First-principles data

When the initial uptake of (1-ethyl-1,4-cyclohexadiene)(ethylbenzene)ruthenium with no inhibitor on surface pair a-Si3N4 (NH2 at 4.3 nm⁻², NH at 4.3 nm⁻²) versus a-SiO2 (OH at 4.1 nm⁻²) (10 Pa precursor partial pressure) is calculated with transition-state theory on HSE06-D3(BJ)//r²SCAN+rVV10 (no better than guessing on published processes) (remark: r2SCAN+rVV10 missed its lab check on sticking probabilities; first steps on ideal surfaces, not a film's selectivity; one patch of a glass that a learned potential made; the limits are for a further step that takes 1 s or no time; the reference surface relaxed to a lower form; the slab has a lower form; this approach missed its lab check on selectivity; uptake on Si3N4 is rough; uptake on SiO2 is rough), the lower-bound log₁₀ uptake-rate ratio, Si3N4/SiO2, at 150 °C is -14.9, the lower-bound log₁₀ uptake-rate ratio, Si3N4/SiO2, at 250 °C is -12.0, the lower-bound log₁₀ uptake-rate ratio, Si3N4/SiO2, at 350 °C is -9.7, the upper bound on log10(r_Si3N4/r_SiO2) at 150 °C is -9.8, the upper bound on log10(r_Si3N4/r_SiO2) at 250 °C is -4.1 and the upper bound on log10(r_Si3N4/r_SiO2) at 350 °C is -1.6.